* CdZn2Te3 (Cc), +0.75% biaxial strain in the (001) plane: LDA average volume per atom 29.7 Å³ per atom